Q: What does DFT-r2SCAN give for the coincidence interface of IrAl(110) with O-terminated α-quartz SiO2(0001) (commensurate 10:6 interface supercell, rotated 0°, SiO2 strained 1.4%/-0.6%) (remark: not checked against measurements; an idealized interface; a lower structure may exist; the partner has distorted; the bare oxygen-rich face may have a lower form)?
A: The cleavage work within the IrAl film or substrate, leaving its interfacial layer attached is 3.75 J m-2.